HSE06 gives tetragonal ordered Sr2PtCd3Al0.5Ga3.5 (I-42m, No. 121) a DOS near EF (about ±0.4 eV) of 0.378 states/eV per atom.

mBEEF predicts that a neutral Au vacancy (V_Au) (site 3 of 3) in tetragonal Ca2MgAu4Ga3 (P-4m2, No. 115) (30-atom cell) has a DOS near EF (about ±0.4 eV) of 0.424 states/eV per atom.

LDA predicts that Au-site Ni (Ni_Au) in rhombohedral Y2Rh3Au (R-3m, No. 166) (1 in 4) has a DOS near EF (about ±0.4 eV) of 0.796 states/eV per atom.

AM05 predicts that a neutral Ru vacancy (V_Ru) in tetragonal RuIr3 (P4/mmm, No. 123) (32-atom cell) has a DOS near EF (about ±0.4 eV) of 0.980 states/eV per atom.

r2SCAN predicts that cubic Ta4InSe4S4 (F-43m, No. 216) has a DOS near EF (about ±0.4 eV) of 0.558 states/eV per atom.

AM05 gives Al-site Zn (Zn_Al) (site 1 of 4) in tetragonal Co5Cu2Al7 (P4/mmm, No. 123) (14.3% Zn) a DOS near EF (about ±0.4 eV) of 0.432 states/eV per atom.

WC gives a neutral La antisite on the Ba site (La_Ba) in trigonal BaLa2Se3 (P-3m1, No. 164) (24-atom cell) a DOS near EF (about ±0.4 eV) of 0.540 states/eV per atom.

AM05 predicts that monoclinic AgCu2O4 (C2/c, No. 15) has a DOS near EF (about ±0.4 eV) of 0.435 states/eV per atom.

mBEEF gives a neutral He interstitial in Y3Si2 (P4/mbm) (30-atom cell) a DOS near EF (about ±0.4 eV) of 0.724 states/eV per atom.

HSE06 predicts that Sc4Ir2In (R-3m) has a DOS near EF (about ±0.4 eV) of 0.393 states/eV per atom.

PBEsol predicts that a neutral Au antisite on the Ge site (Au_Ge) (4-fold site) in tetragonal Ba2Au5Ge3 (P-4m2, No. 115) (30-atom cell) has a DOS near EF (about ±0.4 eV) of 0.372 states/eV per atom.

r2SCAN+rVV10 gives a neutral Al vacancy (10-fold site) in CaNi4Al8 (C2/m) (26-atom cell) a DOS near EF (about ±0.4 eV) of 0.401 states/eV per atom.

optB88-vdW predicts that Cu-site Au (Au_Cu) (site 3 of 4) in orthorhombic ordered Hf0.5Zr0.5Cu3 (Pmm2, No. 25) (1 in 24) has a DOS near EF (about ±0.4 eV) of 0.477 states/eV per atom.

PBEsol predicts that a neutral Ca vacancy (V_Ca) in tetragonal Ca2Zn4Ga3Si (P-4m2, No. 115) (30-atom cell) (remark: doubtful) has a DOS near EF (about ±0.4 eV) of 0.338 states/eV per atom.

PBEsol gives Nb-site vanadium (site 2 of 2) in trigonal Nb2TiSiC4 (P3m1, No. 156) (1 in 8) a DOS near EF (about ±0.4 eV) of 0.415 states/eV per atom.

HSE06 predicts that a neutral Rh vacancy (site 2 of 3) in Y4Rh3Pt (P4/mmm) (32-atom cell) has a DOS near EF (about ±0.4 eV) of 0.418 states/eV per atom.